First-principles data

Formula; Symmetry; Functional; Electron effective mass [m0]
Al2Ba3MoO9; P-3m1; r²SCAN+D3(BJ)-ATM; 1.39
Sr2CN2F2; P-3m1; optB88-vdW; 0.58
AgCuIn2S4; I-42m; HISS; 0.18
Hg2Mg2S5Zn; Cm; BLYP+D3(BJ); 0.17